DFT results

NaLaTi₂O₆ (021) surface (#65) | DFT (r2SCAN) | surface energy per unit area: 1.2 J/m2
RhPdAuIn₂ (11-3) surface (#10) | r2SCAN+rVV10 | surface energy per unit area: 1.3 J/m2